Calculated properties

Crystal & Symmetry & System & Method & Remark & Relaxation volume (charge +2, Fermi level at the valence band top) [Å³] & Relaxation volume (charge +2, Fermi level at the conduction band bottom) [Å³] \\
\hline
α-quartz SiO₂ & P3₂21 & Fe interstitial, ground-state configuration along the migration path & HSE & not checked against measurements & 2.6 & 36.2 \\